With PBEsol, we obtain for Ti12CO3N2 (Cmm2) a N(E) within ~0.4 eV of EF of 0.544 states/eV per atom.

Calculations on BaAg2 (Cmmm) with PBEsol yield a N(E) within ~0.4 eV of EF of 0.440 states/eV per atom, a VRH shear modulus G of 17.03 GPa, a polycrystalline Young's modulus (Hill) of 44.54 GPa, an ω_max(Γ) of the simulation cell of 138.5 cm⁻¹, a Poisson's ratio (Voigt–Reuss–Hill average) of 0.307 and a longitudinal sound velocity vl (polycrystalline) of 2.974 km s⁻¹.

With r2SCAN, we obtain for Ni₃AuN (Pm-3m) a N(E) within ~0.4 eV of EF of 1.098 states/eV per atom.

Calculations on Ta₁₁W (Cmmm) with r2SCAN yield a N(E) within ~0.4 eV of EF of 1.168 states/eV per atom.

Calculations on RuInO₄ (P2₁/c) (-1.5% biaxial strain in the (001) plane) with PBEsol yield a N(E) within ~0.4 eV of EF of 0.613 states/eV per atom, a spin polarization near the Fermi level of -4.80 % and a largest atomic spin magnetic moment of 0.528 μ_B.

With PBEsol, we obtain for Ba₄NiBiO₈ (Cmmm) a N(E) within ~0.4 eV of EF of 0.233 states/eV per atom.

Calculations on Pt₁₀PbGe (Pmmm) with HISS yield a N(E) within ~0.4 eV of EF of 0.512 states/eV per atom.

With BEEF-vdW, we obtain for NbRu₂ (P6₃/mmc) a N(E) within ~0.4 eV of EF of 1.065 states/eV per atom.